[DFT (PBEsol)] Ti3ReS7Te in P3m1: net moment = 0.00 μB/atom
[DFT (PBE)] Ba2ZrRuO6 in Fm-3m, at 1.5 GPa: net moment = 0.20 μB/atom
[LDA+U] cubic PbVO3 (remark: doubtful): net moment = 0.20 μB/atom
[DFT (PBEsol)] Cd2MnTe3 in Cm, #8, +1% uniaxial strain along [010]: net moment = 0.00 μB/atom
[DFT (PBEsol)] KFeSSe in Cc (remark: not the ground state): net moment = 0.66 μB/atom
[DFT (PBE)] Mn2BiI in P3m1, #156: net moment = 0.00 μB/atom
[r2SCAN+rVV10] MoReTe4 in P-6m2, #187: net moment = 0.16 μB/atom
[RPBE] TiVO4 in Cmmm, #65, -1% uniaxial strain along [010]: net moment = 0.17 μB/atom
[DFT (LDA)] Ni2PdSn in Fm-3m, on the lattice of Ni2CuSn: net moment = 0.00 μB/atom
[DFT (PBEsol)] Fe2SnSi in P-6m2, at 6 GPa: net moment = 0.53 μB/atom
[DFT (PBEsol)] hexagonal Gd2O3 in P-3m1, #164, -4.5% uniaxial strain along [1-100]: net moment = 2.80 μB/atom
[DFT (r2SCAN)] NiO, 2D sheet: net moment = 0.70 μB/atom
[PBE+U] Ag2CoGeO4 in Pc, #7: net moment = 0.00 μB/atom
[DFT (PBE)] Zr4FeP in P4/mcc, #124: net moment = 0.00 μB/atom
[DFT (PBE)] MoWRu4Co2 in P-6m2, #187, -1% biaxial strain in the (0001) plane: net moment = 0.37 μB/atom
[revTPSS] MnBi in P6_3/mmc, #194, at 3 GPa: net moment = 1.71 μB/atom; vs experimental value: MnBi (low-temperature phase, P63/mmc) at ambient pressure: saturation moment per atom 1.98 μB
[PBE+U] CdMnTi2O6 in R3, #146, +2.4% shear strain between [11-20] and [0001]: net moment = 0.50 μB/atom
[PBE+U] KVSiO4 in P6_3, #173: net moment = 0.29 μB/atom
[PBE+D3(BJ)] VW2MoS8 in P3m1, #156, at 2 GPa: net moment = 0.06 μB/atom
[WC] IrMnO4 in Cmmm (remark: not the ground state): net moment = 0.36 μB/atom
[DFT (PBEsol)] Ni in Fd-3m, #227: net moment = 0.39 μB/atom; vs experimental value: Ni (Fm-3m): saturation moment per atom 0.604 μB (extrapolated to 0 K)
[DFT (PBEsol)] delafossite AgCrO2 in R-3m, #166 (remark: not the ground state): net moment = 0.75 μB/atom
[DFT (r2SCAN)] AuInMn3O8 in Cm: net moment = 0.69 μB/atom
[DFT (LDA)] Co3Pt3PdZn in P4mm, #99: net moment = 0.82 μB/atom